According to HSE06 hybrid DFT, a silicon self-interstitial ($\mathrm{Si_{i}}$) in diamond cubic Si in Fd$\bar{3}$m (charge -1, spin 1/2, about C2v symmetry, nucleus: Si with 5 Si at 2.35 to 2.46 Å, 2.46 Å from the atom with the most spin, mean of 2 alike) (remark: probably depends on the cell's size; sensitive to the k-mesh; the isotropic part lacks core polarization) has a ²⁹Si principal hyperfine coupling constant (smallest in magnitude) of 21.8 MHz, a ²⁹Si A-tensor principal component of second-largest magnitude of 22.8 MHz and a largest-magnitude principal value of the ²⁹Si hyperfine tensor of 24.3 MHz.